When rhodium on the silver site in chalcopyrite InAgS2 (site fraction 1/8) is calculated with r²SCAN, the total magnetic moment per cell is 2.074 Bohr magnetons and the largest on-site spin moment is 1.352 Bohr magnetons.
We ran PBEsol on Sr substituting for K (18-fold site) in K2PdO2 (Cmc21) (1 in 12) and found that its total magnetic moment per cell is 1 Bohr magnetons and its largest on-site spin moment is 0.210 Bohr magnetons.
When a neutral oxygen vacancy (3-fold site) in NiBaSe2O8 (R-3) (cell size N_atoms = 36) is calculated with SOGGA11, the total magnetic moment per cell is 6 Bohr magnetons and the largest on-site spin moment is 1.631 Bohr magnetons.
We ran vdW-DF2 on a neutral F vacancy (5-fold site) in Cs2AgF5 (P4/mmm) (32-atom cell) (remark: doubtful: the moment doesn't fit the electron count, so bands are partly filled on this k-mesh) and found that its total magnetic moment per cell is 1.605 Bohr magnetons and its largest on-site spin moment is 0.455 Bohr magnetons.
When Cr substituting for Mn in BaMnF4 (Cmc21) (1 in 4) is calculated with PBEsol+U (remark: not the ground state), the total magnetic moment per cell is 19 Bohr magnetons and the largest on-site spin moment is 4.687 Bohr magnetons.
When silver on the calcium site in Hf2PbCaO6 (Imm2) (site fraction 1/4) is calculated with AM05 (remark: doubtful), the total magnetic moment per cell is 0.003 Bohr magnetons and the largest on-site spin moment is 0.000 Bohr magnetons.
When molybdenum on the silicon site in wurtzite-stannite Cu2MgSiS4 (site fraction 1/4) is calculated with r²SCAN, the total magnetic moment per cell is 2 Bohr magnetons.
When bromine on the selenium site in SnCd2Se4 (I-42m) (site fraction 1/20) is calculated with PBEsol, the total magnetic moment per cell is 0.926 Bohr magnetons and the largest on-site spin moment is 0.166 Bohr magnetons.
We ran PBEsol on neutral copper in an interstitial position in AlCr3Zn2Se8 (R-3m) (cell size N_atoms = 28) (remark: doubtful: the moment doesn't fit the electron count, so bands are partly filled on this k-mesh) and found that its total magnetic moment per cell is 17.76 Bohr magnetons and its largest on-site spin moment is 2.834 Bohr magnetons.
We ran r2SCAN+D3(BJ) on a neutral yttrium vacancy in BiYLi2Te4 (P2/m) (cell size N_atoms = 32) (remark: doubtful: the moment doesn't fit the electron count, so bands are partly filled on this k-mesh) and found that its total magnetic moment per cell is 1.836 Bohr magnetons and its largest on-site spin moment is 0.239 Bohr magnetons.
We ran HSE12 on gold on the platinum site in PtSrBa (F-43m) (site fraction 1/8) (remark: doubtful) and found that its total magnetic moment per cell is 3 Bohr magnetons.
When chromium on the zinc site (4-fold site) in Mo3Zn2O8 (P6_3mc) (site fraction 1/4) is calculated with r²SCAN (remark: doubtful: this method may have relaxed the cell to another structure than the given one), the total magnetic moment per cell is 3.994 Bohr magnetons and the largest on-site spin moment is 2.535 Bohr magnetons.
When silicon on the phosphorus site (site 2 of 2) in Al6GaP4As3 (Imm2) (site fraction 1/8) is calculated with PBE0-1/3 (remark: doubtful), the total magnetic moment per cell is 0.500 Bohr magnetons and the largest on-site spin moment is 0.113 Bohr magnetons.
When Nb2Si25C27 (R3m) (far pair) is calculated with r²SCAN (remark: doubtful: the moment doesn't fit the electron count, so bands are partly filled on this k-mesh), the total magnetic moment per cell is 0.822 Bohr magnetons and the largest on-site spin moment is 0.221 Bohr magnetons.
When phosphorus on the sulfur site (site 2 of 5) in ordered SnPtS2.5Se1.5 (Pm) (site fraction 1/10) is calculated with r2SCAN+D3(BJ)-ATM, the total magnetic moment per cell is 1 Bohr magnetons and the largest on-site spin moment is 0.332 Bohr magnetons.
We ran HSE06 on hafnium on the titanium site in pyrochlore Ti2Gd2O7 (site fraction 1/8) and found that its total magnetic moment per cell is 56 Bohr magnetons and its largest on-site spin moment is 6.914 Bohr magnetons.
We ran r2SCAN+rVV10 on bromine on the silicon site (6-fold site) in Al2Fe3Si3 (P-1) (site fraction 1/12) (remark: doubtful) and found that its total magnetic moment per cell is 1 Bohr magnetons and its largest on-site spin moment is 1.396 Bohr magnetons.
When Au substituting for Zr (8-fold site) in Zr3GeO8 (I-42m) (1 in 6) is calculated with AM05 (remark: doubtful), the total magnetic moment per cell is 0.500 Bohr magnetons and the largest on-site spin moment is 0.143 Bohr magnetons.
When zirconium on the lanthanum site in SnLa2MgO6 (R-3) (site fraction 1/6) is calculated with r²SCAN, the total magnetic moment per cell is 1 Bohr magnetons and the largest on-site spin moment is 0.319 Bohr magnetons.
We ran mTASK on a neutral nitrogen vacancy (site 8 of 8) in ordered Sc0.5In0.125Ga0.375N (P3m1) (cell size N_atoms = 48) and found that its total magnetic moment per cell is 1 Bohr magnetons and its largest on-site spin moment is 0.138 Bohr magnetons.
We ran r²SCAN on cadmium on the nickel site in wolframite-type MoNiO4 (site fraction 1/4) (remark: not the ground state) and found that its total magnetic moment per cell is 6 Bohr magnetons and its largest on-site spin moment is 1.669 Bohr magnetons.
We ran TASK on gallium on the cadmium site in CdCs2I4 (P2_1/m) (site fraction 1/4) and found that its total magnetic moment per cell is 1.004 Bohr magnetons and its largest on-site spin moment is 0.374 Bohr magnetons.
When a neutral oxygen vacancy (next to 2 Hf and 1 V) in VTiHf2O8 (Pmmm) (cell size N_atoms = 36) is calculated with r2SCAN+D3(BJ)-ATM, the total magnetic moment per cell is 5 Bohr magnetons and the largest on-site spin moment is 1.413 Bohr magnetons.
When a neutral strontium vacancy in SrCsN9 (C2/c) (cell size N_atoms = 44) is calculated with r2SCAN+D3(BJ), the total magnetic moment per cell is 2 Bohr magnetons and the largest on-site spin moment is 0.179 Bohr magnetons.